DFT results

1. KLi2Ag2NBr2 (R-3m): PET-OMat-S (machine-learned potential) Voigt–Reuss–Hill shear modulus 7.14 GPa, VRH-averaged elastic modulus E 19.94 GPa, second-order elastic constant C11 38.39 GPa, second-order elastic constant C12 23.01 GPa, second-order elastic constant C13 25.54 GPa, second-order elastic constant C33 78.28 GPa
2. ordered InAsS0.5Te2.5 (R3m): LDA bulk modulus 42 GPa
3. MgTiZnGa (Pmmm): HSE lowest ω_opt(Γ) (< 0 if imaginary) 133.1 cm-1
4. Sn2TiSe6 (C2/m): vdW-DF2 V/N 28 Å³ per atom